Calculations on a 3-atom W cluster on bare RuAl(110) (lowest heaped or upright form) with GGA-PBEsol yield a shortest W-W distance within the cluster of 2.31 Å, a shortest distance to a surface Ru atom of 2.40 Å, a net Bader charge on the cluster of -0.04 e, a net Hirshfeld spin moment on the cluster of 0.0 μB and an adhesion energy against the free cluster frozen in this shape (positive if bound) of 9.75 eV.